DFT results

We ran DFT-r2SCAN on MgRh2Ge (Fm-3m) and found that its density is 9.07 g/cm3, its energy relative to competing phases is -5 meV per atom, its crystal binding energy relative to isolated atoms is 4.76 eV atom⁻¹ and its DOS at the Fermi level is 0.27 per eV per atom.
When BeNb$_{2}$ (I4/mcm) is calculated with DFT-r2SCAN, the density is 7.27 g/cm3, the energy relative to competing phases is 13 meV per atom, the crystal binding energy relative to isolated atoms is 5.67 eV atom⁻¹ and the DOS at the Fermi level is 0.73 per eV per atom.
We ran DFT-r2SCAN on Ga2Ge2O7 (C2/c) and found that its density is 4.98 g/cm3, its energy relative to competing phases is 36 meV per atom and its crystal binding energy relative to isolated atoms is 4.93 eV atom⁻¹.
We ran DFT-r2SCAN on CsC$_{4}$O$_{3}$N$_{2}$H$_{4}$Br (P2$_{1}$/c) and found that its density is 2.59 g/cm3, its energy relative to competing phases is 80 meV per atom and its crystal binding energy relative to isolated atoms is 4.77 eV atom⁻¹.
When I$_{2}$K$_{4}$O (I4/mmm) is calculated with DFT-r2SCAN, the density is 2.91 g/cm3, the energy relative to competing phases is -10 meV per atom and the crystal binding energy relative to isolated atoms is 2.77 eV atom⁻¹.
We ran r²SCAN+U on Ca$_{2}$F$_{6}$Mn (P$\bar{3}$m1) and found that its density is 3.60 g/cm3 and its energy relative to competing phases is 17 meV per atom.
When Zr5C3N2 (R-3m) is calculated with DFT-PBEsol, the density is 6.98 g/cm3, the energy relative to competing phases is 9 meV per atom and the DOS at the Fermi level is 0.22 per eV per atom.
When IrMgO$_{4}$ (Cmmm) is calculated with DFT-r2SCAN, the density is 7.18 g/cm3, the energy relative to competing phases is 40 meV per atom, the crystal binding energy relative to isolated atoms is 4.83 eV atom⁻¹ and the DOS at the Fermi level is 0.26 per eV per atom.
When CoGa$_{3}$Mg$_{2}$ (P6$_{3}$/mmc) is calculated with DFT-r2SCAN, the density is 5.61 g/cm3, the crystal binding energy relative to isolated atoms is 2.94 eV atom⁻¹ and the DOS at the Fermi level is 0.415 per eV per atom.
Experimentally, B6P (R-3m) has a density of 2.6 g/cm³ (rhombohedral). When B$_{6}$P (R$\bar{3}$m) is calculated with DFT-r2SCAN, the density is 2.61 g/cm3, the energy relative to competing phases is -187 meV per atom and the crystal binding energy relative to isolated atoms is 6.12 eV atom⁻¹.
When Ge$_{3}$Hf$_{3}$V$_{2}$ (P6$_{3}$/mcm) is calculated with r²SCAN+rVV10, the density is 10.62 g/cm3, the energy relative to competing phases is 6 meV per atom, the crystal binding energy relative to isolated atoms is 5.99 eV atom⁻¹ and the DOS at the Fermi level is 0.38 per eV per atom.
We ran DFT-HSE06 on Cl$_{2}$Nd$_{2}$O$_{7}$Ta$_{2}$ (C2/m) and found that its density is 7.24 g/cm3 and its energy relative to competing phases is -8 meV per atom.
We ran DFT-r2SCAN on GeHf (Immm) and found that its density is 9.94 g/cm3, its energy relative to competing phases is 208 meV per atom, its crystal binding energy relative to isolated atoms is 5.61 eV atom⁻¹ and its DOS at the Fermi level is 0.21 per eV per atom.
When Al2S4Zn (wurtzite, P63mc) is measured, the density is 2.65 g/cm³. When Al$_{2}$S$_{4}$Zn (I$\bar{4}$) is calculated with r²SCAN+rVV10, the density is 2.86 g/cm3, the energy relative to competing phases is 21 meV per atom and the crystal binding energy relative to isolated atoms is 4.27 eV atom⁻¹.
We ran DFT-r2SCAN on Heusler LiNi$_{2}$Sn and found that its density is 7.69 g/cm3, its energy relative to competing phases is 20 meV per atom, its crystal binding energy relative to isolated atoms is 3.76 eV atom⁻¹ and its DOS at the Fermi level is 0.57 per eV per atom.
We ran DFT-r2SCAN on KCuHfS3 (Cmcm) and found that its density is 4.90 g/cm3, its energy relative to competing phases is -74 meV per atom and its crystal binding energy relative to isolated atoms is 4.81 eV atom⁻¹.
When AsBiHg (R3m) (spin polarisation off) is calculated with r²SCAN+rVV10, the density is 9.11 g/cm3, the crystal binding energy relative to isolated atoms is 2.04 eV atom⁻¹ and the DOS at the Fermi level is 0.17 per eV per atom.
We ran DFT-PBEsol on Zr2N (P42/mnm) and found that its density is 6.92 g/cm3, its energy relative to competing phases is -31 meV per atom and its DOS at the Fermi level is 0.49 per eV per atom.
When F$_{48}$S$_{7}$Se (Im$\bar{3}$m) is calculated with rev-vdW-DF2, the density is 2.48 g/cm3 and the energy relative to competing phases is 7 meV per atom.
We ran DFT-r2SCAN on IKO$_{6}$Pb (P312) and found that its density is 5.16 g/cm3, its energy relative to competing phases is 14 meV per atom and its crystal binding energy relative to isolated atoms is 3.29 eV atom⁻¹.
Experimentally, Tl4PbTe3 (I4/mcm) has a density of 9.161 g/cm³ (tetragonal, calculated from measured lattice parameters, X-ray). When Tl4PbTe3 (I4/mcm) is calculated with r²SCAN+rVV10, the density is 9.00 g/cm3, the energy relative to competing phases is -15 meV per atom and the crystal binding energy relative to isolated atoms is 2.88 eV atom⁻¹.
When As$_{2}$CaP (C2/m) is calculated with DFT-r2SCAN, the density is 4.10 g/cm3, the energy relative to competing phases is 7 meV per atom, the crystal binding energy relative to isolated atoms is 3.50 eV atom⁻¹ and the DOS at the Fermi level is 0.02 per eV per atom.
We ran r²SCAN+rVV10 on UH3CPO5 (P-1) and found that its density is 4.13 g/cm3, its energy relative to competing phases is 110 meV per atom and its crystal binding energy relative to isolated atoms is 5.42 eV atom⁻¹.
When Co$_{2}$Ga$_{2}$Ge (P$\bar{3}$m1) is calculated with DFT-r2SCAN, the density is 8.25 g/cm3, the energy relative to competing phases is 16 meV per atom, the crystal binding energy relative to isolated atoms is 3.95 eV atom⁻¹ and the DOS at the Fermi level is 0.61 per eV per atom.
When O$_{11}$P$_{4}$Zn (P$\bar{1}$) is calculated with DFT-r2SCAN, the density is 3.05 g/cm3, the energy relative to competing phases is -3 meV per atom and the crystal binding energy relative to isolated atoms is 5.07 eV atom⁻¹.
We ran DFT-r2SCAN on CuDy2Ge4O12 (P-1, No. 2) and found that its density is 5.78 g/cm3 and its energy relative to competing phases is 24 meV per atom.
When Mo3Zn3B (Fd-3m) is calculated with DFT-r2SCAN, the density is 8.79 g/cm3, the crystal binding energy relative to isolated atoms is 4.01 eV atom⁻¹ and the DOS at the Fermi level is 0.582 per eV per atom.
When HfN$_{3}$Ta (Pnma) is calculated with DFT-r2SCAN, the density is 12.62 g/cm3, the energy relative to competing phases is 68 meV per atom and the crystal binding energy relative to isolated atoms is 7.22 eV atom⁻¹.
When ordered MgTe$_{0.8}$S$_{0.2}$ (I$\bar{4}$m2) is calculated with r²SCAN+rVV10, the density is 3.57 g/cm3, the energy relative to competing phases is 38 meV per atom and the crystal binding energy relative to isolated atoms is 3.34 eV atom⁻¹.
When NiTa (Cmcm) is calculated with DFT-r2SCAN, the density is 13.94 g/cm3, the energy relative to competing phases is 107 meV per atom, the crystal binding energy relative to isolated atoms is 6.49 eV atom⁻¹ and the DOS at the Fermi level is 0.77 per eV per atom.
When AuCaMg (Pnma) is calculated with DFT-r2SCAN, the density is 6.15 g/cm3, the energy relative to competing phases is -46 meV per atom, the crystal binding energy relative to isolated atoms is 3.09 eV atom⁻¹ and the DOS at the Fermi level is 0.47 per eV per atom.
When SrGa4O7 (C2/c) is calculated with DFT-r2SCAN, the density is 4.64 g/cm3, the energy relative to competing phases is 6 meV per atom and the crystal binding energy relative to isolated atoms is 5.02 eV atom⁻¹.